Computed values

- TaAu3 (P-6m2): HSE ΔH_f 0.0 eV/atom
- Pt9AuSn2 (#123), under biaxial strain of +3% in the (001) plane, other dimensions fixed: r2SCAN+rVV10+SOC mean density of states in a window of roughly ±0.4 eV centred on E_F 0.785 states/eV per atom